Crystal	Case	Functional	Shortest distance from the molecule's O to the surface's Zr [Å]	Height of the precursor's Ru above the undisturbed layer's top heavy atom [Å]	Net Bader charge of the adsorbed molecule [e]
hydroxylated m-ZrO2(-111) surface (4.5 bridging OH/nm²)	tricarbonyl(trimethylenemethane)ruthenium adsorbed on a full inhibitor layer of butanal (bound by butanal + H* → C4H9O*; 3.0 per nm²), less one molecule per cell,, 1.33 nm² cell	r2SCAN+rVV10	2.62	-0.2	-0.02